First-principles data

compound & functional & ρ_calc [g/cm³] & ΔE vs. competing phases [meV per atom] & atomization energy per atom [eV/atom] & experiment \\
\hline
orpiment (As2S3) & r2SCAN+rVV10 & 3.46 & -27 & 3.24 & density 3.48 g/cm³ (orpiment); As2S3 (phase not stated): cohesive energy 3.32 eV per atom (heats of formation) \\